Simulation summary

Sr2MnSnO6 in I4/m | PBEsol+SOC | net magnetic moment μ 0.30 μB/atom
Sn2CGe in #115 | hybrid DFT (HSE06) (remark: doubtful: it includes the strain energy of another functional's geometry) | ΔEf 0.64 eV atom⁻¹
yttrium zirconium boride (YZr2B6) in #191 | DFT-PBEsol | lowest zone-centre optic mode frequency (negative when imaginary) 224.6 1/cm | ab-plane electron-phonon resistivity at 300 K 6.727 μΩ-cm | 300 K lattice-scattering resistivity along c 8.649 μΩ-cm | electron-phonon coupling constant λ 0.204 | mean free path le of conduction electrons at 300 K 21.82 nm
magnesium gallium lead nitride (MgGa2PbN4) in #25 | HSE12 | calculated band gap 1.40 eV
TlSrFCl2 in P21/m | HISS | calculated min. direct gap 5.697 eV
Ir2NiPt2 in R-3m | PET-OMat-S (machine-learned potential) | bulk modulus K 263 GPa
intermetallic Mo2AlRh in #65 | SCAN | ΔEf -0.23 eV atom⁻¹
hafnium nickel silicide (HfNiSi4) in #12 | AM05 | volume 15.1 A^3/atom
titanium orthosilicate in #65, +3% shear strain between [010] and [001] | rigid-ion Morse (force field) | energy relative to the unstrained structure 1.597 meV atom⁻¹ | shear component of the stress tensor 1.866 GPa
Ta2WGeSi5 in C2 | OFR2 (remark: doubtful: it includes the strain energy of another functional's geometry) | ΔEf -0.31 eV atom⁻¹
intermetallic TaRhPt in #194, on the lattice of TaRhCo | DFT (r2SCAN) | average distance from each atom to its closest neighbor 2.509 Å | average Pt-site bond length (11 nearest neighbors) 2.661 Å
Sn3SSe3Te2 in #156 | DFT (LDA) (remark: doubtful: it includes the strain energy of another functional's geometry) | ΔEf -0.23 eV atom⁻¹
intermetallic Ru2Al3 in #139 | PBEsol+SOC | N(E) within ~0.2 eV of EF 0.282 states/eV per atom
potassium indium bromide (K3In2Br5) in #139, +1.12% shear strain between [110] and [001] | DFT-PBEsol (remark: without LO-TO splitting) | highest Γ-point phonon frequency 135 1/cm
TaAg3SSe3 in #160, -2.25% biaxial strain in the (0001) plane, other dimensions held | r2SCAN+D3(BJ)-ATM+SOC | energy relative to the unstrained structure 4.790 meV atom⁻¹ | mean in-plane stress (negative in compression) -1.244 GPa
hafnium vanadium nitride (Hf3VN4) in #47 | hybrid DFT (HSE06) | ΔEf -1.70 eV atom⁻¹